First-principles data

## Rh at the Σ11 (332)[1-10] symmetric tilt grain boundary in bcc Mo, substituting for Mo 1.9 Å from the boundary plane, one solute atom per 0.93 nm²
r2SCAN meta-GGA results
remark: this method missed its lab check
E_seg relative to a substitutional site in bulk Mo (negative if bound): -1.28 eV